Computed values

| formula | space group | system | theory | remark | result |
|---|---|---|---|---|---|
| β-Ga2O3 | C2/m | interstitial lithium paired with beryllium on the gallium site, energetically preferred configuration in each charge state | DFT (r2SCAN) | not checked against measurements | lowest principal value of the elastic dipole (positive if it expands the crystal) (charge 0) -7.2 eV; middle principal value of the elastic dipole (positive if it expands the crystal) (charge 0) -1.0 eV; highest principal value of the elastic dipole (positive if it expands the crystal) (charge 0) 9.0 eV |
| pristine Co(0001) | - | surface Co atom (bonded to 9 Co, and to Cl of the adsorbate; level with the adsorbate-free surface's top heavy atom; one of 9 alike) beside the adsorbed product of the step MoCl3* → MoCl2* + Cl* (earlier: MoCl5 dissociates at its bond to Cl, then the fragment gives Cl to the face), at a coverage of 1.19/nm² | r²SCAN on r²SCAN+rVV10 geometries | the product may have lower forms | Bader charge of Co (ground state) 0.16 e; Bader charge of Co (with the core hole, counting its charge) 0.02 e; local spin moment of Co (ground state) 1.89 μB; local spin moment of Co (with the core hole) 0.53 μB; range of the initial-state Co 2p3/2 shifts over the like atoms (highest less lowest) 0.11 eV |
| Mo45Si30O25 (amorphous) | - | amorphized by a melt-quench cycle | r²SCAN on PBEsol geometries | its elements have begun to separate, so it may depend on the cell's size; a learned potential made the glass | rough share of the projected density of states at the Fermi level (on Mo) 93 %; rough share of the projected density of states at the Fermi level (on Si) 4 %; rough share of the projected density of states at the Fermi level (on O) 3 % |
| an O vacancy near the interface of Al2O3/SiO2 on Si(001) | - | 1.4 Å into the amorphous SiO2 from interface 4, the lower (001) face of Si against SiO2, at a site bonded to 2 Si | DFT (r2SCAN) | one site in one model; shallow levels aren't counted | stable charge across the gap of Si 0.00 e |
| an O vacancy with added 2 H near the interface of monoclinic HfO2(001) on amorphous SiO2 | - | 2.0 Å into the amorphous SiO2 from interface 1 | hybrid DFT (HSE06) | one site in one model; the passivant doesn't stay bonded at the defect; not checked against measurements | binding energy (positive if bound) relative to 2 separate atoms of interstitial H 3.2 Å into the amorphous SiO2 (Fermi level at the VBM of monoclinic HfO2) -2.34 eV |
| amorphous In-Ga-Zn-O (In:Ga:Zn = 1:3:6) | - | O atom (bonded to 4 Zn at 1.93 to 2.11 Å), undefected host, quenched structure no. 7 | LAK on r²SCAN geometries | such values missed their lab check; a learned potential made the glass | quadrupole coupling C_Q of ¹⁷O 1.41 MHz |
| NiSi | Pnma | As-F pair (As on Si's site and F off-centre on a vacant Si site), MnP type structure, 96-site supercell | RPBE on rescaled r²SCAN geometries | not checked against measurements; may include binding to the vacancy beside F; the interaction reaches far, so further shells and periodic images may matter; only an order of magnitude, with no vibrational entropy | log10 of the equilibrium pairing constant (the pairs' concentration over the product of the lone atoms', all per host atom, in dilute solution at 100 °C) 4.6; log10 of the equilibrium pairing constant (the pairs' concentration over the product of the lone atoms', all per host atom, in dilute solution at 400 °C) 2.9 |
| OH-terminated amorphous Ta2O5 (4.7 OH/nm²) | - | reaction O-H* + O-AlMe2* → (O)2AlMe* + CH4 (later ligand exchange; following O-H* + AlMe3 → O-AlMe2* + CH4; the grafted Al is bonded to one O and one OH of the surface), 1.27 nm² simulation cell | RPBE//r²SCAN+rVV10 | r2SCAN+rVV10 missed its lab check on barriers; one patch of a glass that a learned potential made | activation barrier 1.03 eV; reverse barrier (from the adsorbed products) 1.39 eV |
| nitrided Si(001)/SiO2 stack | - | Si dangling bond (backed by three Si) with added Cl (charge 0; 0.4 Å into the Si from the interface; nearest its centre are Cl at 1.0 Å, Si at 1.0 Å and Si at 2.8 Å) in a stack | PBEsol on HSE06 geometries | atoms' shifts narrowly missed their lab check; one small model of the interface | initial-state Si 2p binding-energy shift caused by the defect (mean over 2 atoms 4.2 Å from the defect's centre) 0.00 eV; initial-state Si 2p binding-energy shift caused by the defect (one atom 4.3 Å from the defect's centre) -0.01 eV; initial-state Si 2p binding-energy shift caused by the defect (one atom 4.5 Å from the defect's centre) 0.09 eV; initial-state Si 2p binding-energy shift caused by the defect (one atom 4.6 Å from the defect's centre) 0.01 eV; initial-state O 1s binding-energy shift caused by the defect (one atom 4.7 Å from the defect's centre) -0.02 eV |
| amorphous In-Ga-Zn-O (In:Ga:Zn = 2:1:2) | - | O atom (neighbours Ga at 1.83 Å (which has 4 O), Zn at 1.91 Å (4 O), Zn at 1.97 Å (4 O); 3.27 Å from the defect) at an O vacancy holding one H (charge +1; as H on metal; the missing O was bonded to 1 In, 1 Ga and 1 Zn; nearest metals Ga at 1.7 Å, In at 2.3 Å, Zn at 2.4 Å, In at 3.3 Å and Zn at 3.3 Å) | DFT (r2SCAN) | not checked against measurements; a learned potential made the glass; without the cell's charged background, about 0.2 eV higher per unit of positive charge; with the core hole its sign may differ | initial-state O 1s binding-energy shift (relative to its element's mean in the defect-free film) -0.24 eV; initial-state O 1s binding-energy shift (relative to the same atom without the defect) -0.76 eV |
| amorphous Ga-Zn oxide (Ga:Zn = 1:5) | - | Zn atom (bonded to 3 O and 1 H; to 4 O without the defect; 1.64 Å from the defect) at an O vacancy holding two H (charge 0; as two H on metals; the missing O was bonded to 4 Zn; nearest metals Zn at 1.6 Å, Zn at 2.1 Å, Zn at 2.1 Å, Zn at 2.7 Å and Zn at 3.5 Å) | DFT (r2SCAN) | such values missed their lab check; a learned potential made the glass; includes a lasting rearrangement of the glass | quadrupole coupling C_Q of ⁶⁷Zn 15.8 MHz; field-gradient asymmetry η 0.17 |
| Al2Pt | Fm-3m | vacancy-mediated migration of scandium, on the Al sublattice, in a pair with one Al vacancy | optB86b-vdW on r²SCAN geometries | not checked against measurements; activation energies built on it missed their lab check | migration barrier (in all three dimensions) 0.92 eV; top of the highest hop in which the guest moves (above the lowest guest-vacancy pair) 0.42 eV |
| GaAs | - | gallium on the arsenic site paired with gallium on the arsenic site, charge +1, spin 1/2, about Cs symmetry, nucleus: Ga with 3 As at 2.44 to 2.46 Å and 1 Ga at 2.56 Å, 2.56 Å from the atom with the most spin, mean of 2 alike | r²SCAN on HSE06 geometries | the ground state is unsure | net spin on the atom (in its Voronoi cell) 0.129 electrons |
| bare Pt(111) | - | ordered monolayer of the alcohol C8H18O (R-OH → RO* + ½ H2, R = octyl), 5 molecules per nm², 1 per cell | rev-vdW-DF2 | not checked against measurements | reaction energy per molecule (from the uncoated surface and the gas, negative if favourable) -0.22 eV; reaction energy per area (from the uncoated surface and the gas, negative if favourable) -1.1 eV/nm²; work function of the uncoated surface 5.99 eV |
| the gas-phase oxidative addition Rh(C2H4)2(acac) + CH3CH2I → Rh(C2H4)2(C2H5)(acac)I | - | acac: acetylacetonate | transition-state theory with Eckart tunneling on ωB97M-V//ωB97X-D3(BJ) | this method missed its lab check on rates; may be far slower at low pressure; backside and radical paths weren't searched | log10 of the reaction probability per collision (100 °C, high-pressure limit) -26.2; log10 of the reaction probability per collision (200 °C, high-pressure limit) -21.9; log10 of the reaction probability per collision (300 °C, high-pressure limit) -19.1; log10 of the reaction probability per collision (400 °C, high-pressure limit) -17.0 |
| bimolecular gas-phase exchange GaF3 + BBr3 → GaBrF2 + BBr2F | - | - | collision theory for hard spheres 5 Å across | not checked against measurements; no saddle was found, and the real rate may be far lower | log10 of an upper bound on the rate constant in cm³ molecule⁻¹ s⁻¹ (100 °C, high-pressure limit) -9.6; log10 of an upper bound on the rate constant in cm³ molecule⁻¹ s⁻¹ (200 °C, high-pressure limit) -9.6; log10 of an upper bound on the rate constant in cm³ molecule⁻¹ s⁻¹ (300 °C, high-pressure limit) -9.5; log10 of an upper bound on the rate constant in cm³ molecule⁻¹ s⁻¹ (400 °C, high-pressure limit) -9.5 |
| Al3Ru2 | I4/mmm | Os2Al3 prototype, fully relaxed shear in the (110)[1-10] slip system | DFT (r2SCAN) | - | volume change (at 1.4% shear strain) 0.0 %; volume change (at 3.5% shear strain) 0.0 %; volume change (at 7% shear strain) 0.2 %; volume change (at 10.5% shear strain) 0.4 %; volume change (at 14% shear strain) 0.6 %; volume change (at 17.5% shear strain) 1.0 % |
| amorphous gallium zinc oxide (5:1 Ga:Zn) with one O replaced by F | - | at the position of a host O atom formerly bound to Ga (1.85 Å), Ga (1.85 Å) and Ga (1.89 Å) | HISS | a learned potential made the glass; not checked against measurements; one site in one model; one of its charges may have a lower form; the ion has left its site, so it's more like an interstitial near a neutral vacancy; it settled at another place or with other bonds | transition level below conduction band (+1/-1) 0.43 eV |
| threefold-coordinated Ge with two Si and one Ge neighbours and an unpaired dangling bond, near SiO2 on relaxed Si0.5Ge0.5(001) | - | 1.4 Å into the Si0.5Ge0.5 from interface 1, total charge 0, reaction: Ge-F + H2O → Ge-OH + HF | HISS | one path at one site in one model; not checked against measurements | forward barrier 1.13 eV; reverse barrier 0.96 eV; reaction energy (final less initial state) 0.17 eV |
| hydroxylated α-Al2O3(0001), with 15.3 bridging OH per nm² | - | C atom (in C4H10Ga; bonded to 3 H and C; one of 2 alike) of the adsorbed product of the step O-H* + GaEt3 → O-GaEt2* + C2H6, coverage 0.73 per nm² | r²SCAN ΔSCF on r²SCAN+rVV10 geometries | not checked against measurements; the product may have lower forms | core-level C 1s binding-energy shift (relative to C bonded to 3 H and C in gaseous GaEt3) -1.22 eV; initial-state part of the C 1s shift (relative to C bonded to 3 H and C in gaseous GaEt3) -0.40 eV |
| unfunctionalized TiC(100) | - | ordered monolayer of the thiol C18H38S (R-SH → RS* + ½ H2, R = octadecyl), areal density 4.29 nm⁻², 2-molecule supercell | r²SCAN+rVV10 on rev-vdW-DF2 geometries | not checked against measurements | reaction energy per molecule (from the uncoated surface and the gas, negative if favourable) -2.20 eV; work function of the uncoated surface 4.55 eV |
| Al2O3-on-silicon system with (001) substrate orientation | - | Si dangling bond (backed by two Si and one O) (charge 0; spin moment 1 μB; 0.6 Å into the Si from the interface; nearest its centre are Si at 0.0 Å, O at 1.7 Å and Si at 2.3 Å) in a stack | PBEsol on HSE06 geometries | atoms' shifts narrowly missed their lab check; one small model of the interface | initial-state Si 2p binding-energy shift caused by the defect (one atom 0.0 Å from the defect's centre) 0.29 eV; initial-state O 1s binding-energy shift caused by the defect (one atom 1.7 Å from the defect's centre) 0.10 eV; initial-state Si 2p binding-energy shift caused by the defect (one atom 2.3 Å from the defect's centre, the lower in value of 2 sorts there) 0.07 eV; initial-state Si 2p binding-energy shift caused by the defect (one atom 2.3 Å from the defect's centre, the higher in value of 2 sorts there) 0.14 eV; initial-state Si 2p binding-energy shift caused by the defect (one atom 3.2 Å from the defect's centre) 0.02 eV; initial-state O 1s binding-energy shift caused by the defect (one atom 3.2 Å from the defect's centre) 0.04 eV |
| ordered Hf0.5Zr0.5O2 | Pc | tungsten on the hafnium site paired with silicon on the hafnium site, polar orthorhombic phase, Hf and Zr in alternate (001) planes, charge +1, spin 1/2, about C1 symmetry, nucleus: Hf with 7 O at 2.02 to 2.29 Å, 3.75 Å from the atom with the most spin | DD-PBE0 on HSE06 geometries | hardly checked against measurements for such a metal; the isotropic part lacks core polarization | isotropic ¹⁷⁷Hf hyperfine coupling a 4.52 MHz; axial ¹⁷⁷Hf hyperfine coupling b (A∥ = a + 2b) 0.45 MHz |
| β-Ga2O3 (C2/m) with Pb on 4.17% of the Ga sites (1.6×10²¹ cm⁻³) | - | periodic array of neutral dopants, site beside 6 O, at the undoped r2SCAN lattice, site symmetry m, no spin-orbit coupling | HSE06 on r²SCAN geometries | not checked against measurements; another form is close in energy, and other methods may prefer it; one dopant per cell can't show mixed charge states | number of free carriers per dopant in the host's bands 0.00 |